DFT results

rock-salt niobium carbide(001) surface [Fm-3m], 9.0 Å slab / PBE / work function 3.56 eV; vs expt.: NbC (Fm-3m): work function 4.02 eV (298 K)
NiAs-type titanium monosulfide(10-10) surface, 5.5 Å slab / r²SCAN / work function 3.96 eV
Au3In [Pmmn], (100) surface, 9.4 Å film / PBE / work function 4.80 eV
orthorhombic CoFe₂(010) surface [Fmmm], 9.9 Å slab / PBEsol / work function 5.02 eV
Ti4C3N [R-3m], (11-20) surface, 4.5 Å film / r²SCAN / work function 3.90 eV
ScVC2 [R-3m], (11-20) surface, 7.7 Å film / PBE / work function 3.82 eV
silver, film, in (0001) orientation,, approx. thickness 10 Å, Au instead of the outermost Ag / PBEsol / work function 5.21 eV
hexagonal zirconium nitride(10-10) surface [P6₃/mmc], 8.2 Å slab / PBE / work function 3.36 eV; vs expt.: ZrN (Fm-3m): work function 3.9 eV
trigonal NbTa₂C₃(10-10) surface [P-3m1], 8.2 Å slab / r²SCAN / work function 4.24 eV
tetragonal Hf₄N₃(100) surface [I4/mmm], 6.8 Å slab / PBE / work function 2.80 eV
Ni2PAs [C2/m], (010) surface, 3.5 Å film / PBEsol / work function 4.81 eV
C54 titanium digermanide(100) surface [Fddd], 3.7 Å slab / rev-vdW-DF2 / work function 4.06 eV
rhombohedral NbAlN₂(11-20) surface [R-3m], 5.7 Å slab / LDA / work function 4.14 eV
Fe2P-type Pt2Ge [P-62m], (10-10) surface, 5.9 Å film / PBEsol / work function 5.14 eV
tetragonal Ga₃Ta₂(100) surface [P4/m], 9.6 Å slab / PBE / work function 4.18 eV
tetragonal Zr₄CAs₄(100) surface [I4/mmm], 7.0 Å slab / PBEsol / work function 4.21 eV
orthorhombic Ti₂ZrN₃(010) surface [Immm], 6.6 Å slab / r²SCAN / work function 2.59 eV
NbAs2 [C2/m], (100) surface, 8.1 Å film / PBE / work function 4.36 eV
trigonal B₂CTe [P3m1], 2D form, 1 layer thick / rev-vdW-DF2 (remark: doubtful) / work function 3.28 eV
orthorhombic WPSb(010) surface [Cmc2₁], 12.1 Å slab / r2SCAN+rVV10 / work function 4.82 eV
orthorhombic ReW₂(001) surface [Fmmm], 19.8 Å slab / LDA / work function 5.22 eV
tetragonal niobium arsenide(110) surface [I4₁md], 3.6 Å slab / HSE03 / work function 4.48 eV
Heusler SnCo₂V(110) surface, 4.3 Å slab / r²SCAN (remark: doubtful) / work function 4.43 eV
tetragonal Ag₃In(100) surface [I4/mmm], 4.2 Å slab / PBE+D4 / work function 4.15 eV
TiMg [Pm-3m], (110) surface, 7.1 Å film / PBE / work function 3.62 eV
orthorhombic MoWGe₂Si₂(100) surface [Cmmm], 7.0 Å slab / PBE / work function 4.31 eV
orthorhombic MoTi₃CN(010) surface [Imm2], 4.2 Å slab / PBEsol / work function 3.51 eV
tetragonal Al₂NiRh(110) surface [P4/mmm], 4.1 Å slab / PBEsol / work function 4.86 eV
monoclinic TaHfSe₂Te₂ [Pm], 2D form, 2 monolayers / PBEsol (remark: doubtful) / work function 4.50 eV
2H-lanthanum dibromide, 2D form, 4 monolayers / r2SCAN+D3(BJ) / work function 4.11 eV
tetragonal diiron silicide(001) surface [I4/mmm], 8.8 Å slab / PBEsol / work function 4.64 eV
TaBiSe₄, 2D form / PBEsol / work function 5.44 eV